DFT results

We ran r2SCAN+rVV10 on orthorhombic perovskite lanthanum yttrium oxide and found that its average volume per atom is 15.1 Å^3/atom.
When InGd₃O₆ (No. 148) is calculated with DFT (r2SCAN), the phonon mean free path at 50% cumulative lattice thermal conductivity at 300 K (BTE, r2SCAN) is 116.4 nm and the 4-phonon to total scattering rate ratio for heat-carrying modes (phonon BTE, r2SCAN, 300 K) is 2.8 %.
When BiHgLi₂ (No. 139) is calculated with r2SCAN+rVV10, the average volume per atom is 20.4 Å^3/atom.
We ran phonons at Γ and the response to a field (r2SCAN) on AlInCu₂Se₃S (No. 1) and found that its AMSET input static dielectric constant ε_0 is 10.5 and its effective polar phonon energy is 30 meV.
When AlInN₂ (No. 26) is calculated with DFT (r2SCAN), the computed minimum direct energy gap is 1.78 eV. When Al0.5In0.5N (alloy, wurtzite, P63mc) is measured, the optical gap is 2.56 eV (film, sputtered on sapphire, degenerate n-type 10^20-10^21 cm-3, Burstein-Moss shifted).
We ran DFT (r2SCAN) on SrCaPb (Pnma) and found that its r2SCAN electron-phonon coupling constant λ at a doping of 0.05 electrons per atom is 0.17, its logarithmic average phonon frequency ω_log at a doping of 0.05 electrons per atom in r2SCAN is 9.1 meV, its r2SCAN superconducting transition temperature from anisotropic theory with 0.05 added electrons per atom is 0.0 K and its r2SCAN-calculated critical temperature for superconductivity at an electron doping level of 0.05 per atom is 0.0 K.
When Bi3Mo2SbO12 (P1) is calculated with strained cells' stresses (r2SCAN), the longitudinal elastic constant supplied to AMSET is 98 GPa.
When Th3Bi2As (C2/m) is calculated with r2SCAN+rVV10, the enthalpy of formation is -1.04 eV per atom.
When Cu₃PdLa₄ (No. 25) is calculated with r2SCAN, with independent particles, the film extinction coefficient at 365 nm is 2.28 and the real part of the film's complex refractive index at 365 nm is 2.14.
We ran HSE06 with spin-orbit coupling on BaSbSe2F (P4/nmm) and found that its signed inversion gap at the HSE06 level (positive if normal, negative if inverted) is 4.03 eV, its HSE06+SOC band gap is 0.20 eV and its topological bandgap E_g,topo (HSE06) is 0.00 eV.
When RuNb₈ (No. 69) is calculated with r2SCAN+rVV10, the average volume per atom is 17.3 Å^3/atom.
We ran r2SCAN+rVV10 on InSCl (Pmmn) and found that its compression modulus is 31 GPa.